DFT results

[r²SCAN+SOC] Tl3VSeS3 (space group R3m): enthalpy of mixing ΔH_mix from the I-43m end members Tl3VS4 and Tl3VSe4 = -1.197 meV per atom